According to GGA-PBEsol, AlRhF$_{6}$ (#148) has a Voigt–Reuss–Hill shear modulus of 47.41 GPa, an E$_{VRH}$ of 108.4 GPa, a largest normal-mode wavenumber at the simulation cell's Brillouin-zone center of 649.5 1/cm, a ΔE$_{mix}$ vs. R$\bar{3}$c RhF$_{3}$ and R$\bar{3}$c AlF$_{3}$ of 54.18 meV/atom, a Poisson's ratio (Voigt–Reuss–Hill average) of 0.144 and a polycrystalline longitudinal elastic wave velocity v$_{l}$ of 5.016 km s⁻¹.